LDA gives BiIn2Ti5(100) surface (space group I4/mmm) (film thickness 8.4 Å) a work function of 4.24 eV. PBEsol predicts that a (010) slab of PdTi (thickness ≈ 11 Å, indices referred to the ordered cell) has a work function of 4.28 eV. r2SCAN+rVV10 gives Al5CoRu4(110) surface (space group P4/mmm) (film thickness 8.3 Å) a work function of 4.86 eV. PBEsol predicts that In3Zr(100) surface (space group I4/mmm) (film thickness 10.6 Å) has a work function of 4.23 eV. SG4 gives CuW4Ta5(101) surface (space group P4/mmm) (film thickness 12.6 Å) a work function of 3.87 eV. r2SCAN+SOC predicts that La6GeSe5(010) surface (space group C2/m) (film thickness 6.4 Å) (remark: doubtful) has a work function of 2.31 eV. PBEsol predicts that the (001) surface of NbVB (space group I4/mmm) (13.0 Å film) has a work function of 3.76 eV. r2SCAN gives the (10-10) surface of Sc3RuAl3Sn2 (space group P-62m) (6.0 Å film) a work function of 3.97 eV. SOGGA predicts that the (101) surface of Hf5Te4 (space group I4/m) (7.0 Å film) has a work function of 3.81 eV. r2SCAN gives Ni2ZrMg(110) surface (space group Fm-3m) (film thickness 8.7 Å) a work function of 3.89 eV. HSE03 predicts that the (11-20) surface of Hf2Ni4ZnAl (space group P-3m1) (10.1 Å film) has a work function of 4.33 eV. r2SCAN predicts that Zn2Cu4Y(101) surface (space group I4/mmm) (film thickness 3.9 Å) has a work function of 4.48 eV. r2SCAN+D3(BJ)-ATM+SOC predicts that Al5CuPtSr(010) surface (space group Imm2) (film thickness 7.3 Å) has a work function of 3.89 eV. HSEsol predicts that the (100) surface of Ag4Cu (space group Cmcm) (7.9 Å film) has a work function of 4.06 eV. PBEsol predicts that In3Ag3Mg(10-11) surface (space group R-3) (film thickness 12.7 Å) has a work function of 4.15 eV. PBEsol gives In2Pt4LaCa(11-20) surface (space group P-6m2) (film thickness 11.5 Å) a work function of 3.81 eV. r2SCAN-L predicts that a freestanding sheet of Nb2PdS2Se4 (space group C2/m) (2 ML) has a work function of 5.33 eV. HSE12s gives a (010) slab of AgW5 (parent-cubic {100} orientation, with a thickness of about 14 Å) a work function of 4.29 eV. r2SCAN predicts that AuPd3Fe(001) surface (space group C2/c) (film thickness 6.7 Å) has a work function of 4.99 eV. PBEsol predicts that Cu3Ni(11-20) surface (space group R-3m) (film thickness 5.0 Å) has a work function of 4.55 eV. PBEsol predicts that the (11-20) surface of Y2AsSb (space group P63/mmc) (8.3 Å film) has a work function of 3.83 eV. mBEEF gives AgPdZr(110) surface (space group I4mm) (film thickness 4.9 Å) a work function of 4.12 eV. PBEsol gives a neutral missing Ga atom (next to 1 Ga, 2 S and 1 Te) in a sheet of ordered GaTe0.5S0.5 (simulation box of 32 atoms) (remark: doubtful) a work function of 5.55 eV. LDA gives RhLaGe(110) surface (space group C2/m) (film thickness 8.2 Å) a work function of 4.20 eV. PBEsol predicts that InCo2Ti2(101) surface (space group P4/mbm) (film thickness 10.7 Å) has a work function of 3.82 eV. vdW-DF3-opt1 predicts that CoZrBC(100) surface (space group P4/nmm) (film thickness 6.7 Å) has a work function of 4.53 eV. HSE06 predicts that the (110) surface of W2PtPd3 (space group Pmm2) (9.0 Å film) has a work function of 5.14 eV. r2SCAN predicts that a (001) slab of Pt3V (~9 Å thick ({0001} of the parent hexagonal lattice), outermost Pt replaced by Rh) has a work function of 5.13 eV. r2SCAN gives Bi2CuY(100) surface (space group P4/nmm) (film thickness 6.7 Å) a work function of 4.19 eV. HSE06 gives Ni2PdPt(11-20) surface (space group R-3m) (film thickness 6.7 Å) (remark: doubtful) a work function of 4.36 eV. Experiment gives VO2 (P21/c) a work function of 4.81 eV. WC predicts that rutile vanadium(IV) oxide(101) surface (film thickness 4.8 Å) has a work function of 5.06 eV. HSE06 predicts that a (010) slab of Zn5Pd (approx. thickness 12 Å, Cd instead of the outermost Zn) has a work function of 3.95 eV.